HISS run on O vacancy with Mg in place of Hf beside it near the interface of amorphous HfO2 on amorphous SiO2, distance from interface 1 into the amorphous HfO2: 1.2 Å (remark: one site in one model; shallow levels aren't counted; a nearby site is lower; a lower state of another sort isn't counted) finished: preferred charge state for a Fermi level at the valence band top of amorphous HfO2 = 1 e, stable charge state at the CBM of amorphous HfO2 = -2 e
HSE06 hybrid DFT run on Al substituting for Hf near the a-HfO2/a-Al2O3 interface, within a-HfO2, 2.2 Å beyond interface 2, first shell of 6 O (remark: one site in one model; shallow levels aren't counted) finished: preferred charge state for a Fermi level at the valence band top of amorphous HfO2 = 1 e, stable charge state at the CBM of amorphous HfO2 = -1 e